Computed values

HSE06 run on Hg6CdZn3S4Te6 in Pm finished: calculated E_gap = 0.00 eV
LDA run on Ti3MgC in Pm-3m, Cu-for-Mg substitution, 1 in 7 (remark: doubtful: it includes the strain energy of another functional's geometry) finished: substitutional energy = 0.01 eV
HSE06 run on AlGaSb2 in I-42d, (110)-oriented surface, 4.3 Å film finished: calculated E_gap = 1.78 eV
HSE06 run on In2PAs in P3m1, Te-for-P substitution (site 3 of 4), 1 in 12 (remark: doubtful: it includes the strain energy of another functional's geometry) finished: substitutional energy = 0.76 eV
r2SCAN run on CrMgRbF6 in P312, (11-20)-oriented surface, 7.8 Å film finished: maximum atom-resolved spin moment = 2.552 μB
r2SCAN run on GaIn2NaF6 in Fm-3m, neutral interstitial Li, 40-atom cell finished: max. displacement of host atoms = 0.487 angstrom
r2SCAN+SOC run on PtNbGe in P2_1/m, (010)-oriented surface, 7.8 Å film finished: work function = 4.56 eV
PBEsol+D3 run on SrBaGeO4 in P2_1/m, neutral O self-interstitial, 28-atom cell, from the pure elements (remark: doubtful: it includes the strain energy of another functional's geometry) finished: E_form = 0.38 eV
SCAN+rVV10 run on SrRu4Sb12 in Im-3, Ge substituting for Sb, 1 in 24 (remark: doubtful: it includes the strain energy of another functional's geometry) finished: substitutional energy = 0.77 eV
LDA run on MgZn3S2Te2 in Pm finished: calculated largest energy gap near the Fermi level = 0.532 eV, calculated energy separation between the highest filled and lowest empty states = 0.532 eV
LDA run on Ti2Cl3I3 in Amm2, neutral Cl antisite on the I site (site 1 of 2), 32-atom cell finished: density of states N(E) averaged over approximately EF ± 0.4 eV = 0.971 states/eV per atom, total magnetic moment per cell = 0.000 μB, maximum atom-resolved spin moment = 0.000 μB
r2SCAN run on Ga3RuSr2 in P6_3/mmc, (10-10)-oriented surface, 14.9 Å film finished: density of states N(E) averaged over approximately EF ± 0.2 eV = 0.558 states/eV per atom
MVS run on Sn4Au3, (100)-oriented film, about 8 Å thick (on the ordered crystal's own axes) finished: density of states N(E) averaged over approximately EF ± 0.2 eV = 0.478 states/eV per atom
WC run on MgCaF4 in C2/c, neutral Ca monovacancy, 24-atom cell, from the pure elements (remark: doubtful: it includes the strain energy of another functional's geometry) finished: E_form = 14.17 eV
PBEsol run on AlSnS2 in R-3m, neutral Al-on-Sn antisite, 28-atom cell, from the pure elements finished: E_form = 0.35 eV
PBEsol run on Ga2RuHf6 in P-62m, neutral Ga monovacancy, 27-atom cell, from the pure elements finished: E_form = 3.29 eV
r2SCAN run on AuSb in Fm-3m, neutral Sb antisite on the Au site, 32-atom cell, Sb-rich (remark: doubtful) finished: E_form = 0.38 eV
PBEsol run on WLuBa2O6 in Fm-3m, (110)-oriented surface, 5.9 Å film finished: work function = 3.41 eV
r2SCAN run on Al2ScSi in P4/mmm, In-for-Al substitution, 1 in 16 finished: substitutional energy = 0.39 eV
HSE06 run on Pt6Rh2Ru in C2/m, neutral Ru antisite on the Rh site, 36-atom cell, from the pure elements (remark: doubtful: it includes the strain energy of another functional's geometry) finished: E_form = 0.06 eV
PBEsol run on GaPt2Fe in I4/mmm finished: wavenumber of the lowest-lying optical phonon at the Brillouin zone centre (negative if imaginary) = 86.74 1/cm
HSE06+D3(BJ) run on As3Se2 in R-3m, P-for-As substitution (3-fold site), 1 in 21 finished: substitutional energy = 0.17 eV
r2SCAN+D3(BJ) run on PdRhScY in Imm2 finished: calculated E_gap = 0.00 eV
AM05 run on Zr2Hf6CN7 in Pmmm, neutral Hf monovacancy (site 1 of 4), 32-atom cell finished: density of states N(E) averaged over approximately EF ± 0.4 eV = 0.251 states/eV per atom
r2SCAN run on PdPtMg3 in Cmcm, (001)-oriented surface, 9.1 Å film finished: calculated E_gap = 0.00 eV
r2SCAN run on Li2ZnSi in P63/mmc, (0001) surface, 4.1 Å film finished: VBM depth below vacuum = 1.89 eV
r2SCAN+D3(BJ) run on V2MgO5 in Cmcm, W-for-vanadium substitution, 1 in 12 finished: total magnetic moment per cell = 11 μB, maximum atom-resolved spin moment = 0.871 μB
LDA run on Al3GaCo4 in Pmmm finished: density of states N(E) averaged over approximately EF ± 0.4 eV = 0.549 states/eV per atom
SevenNet-l3i5 (machine-learned potential) run on CoPt6Sn in P4/mmm, neutral Pt vacancy (next to 2 Co, 8 Pt and 2 Sn), 32-atom cell, from the pure elements finished: E_form = 0.83 eV
PBEsol run on A-gadolinium oxide, Cl-for-O substitution (4-fold site), 1 in 18 finished: calculated largest energy gap near the Fermi level = 3.092 eV, calculated energy separation between the highest filled and lowest empty states = 0.000 eV [measured: undoped Gd2O3 (Ia-3): band gap = 5.3 eV (approximate)]
r2SCAN run on LaSc5Zn4 in P4/mmm finished: calculated E_gap = 0.00 eV
r2SCAN+D3(BJ) run on RhIrW2 in I4/mmm finished: cell volume per atom = 14.6 Å^3/atom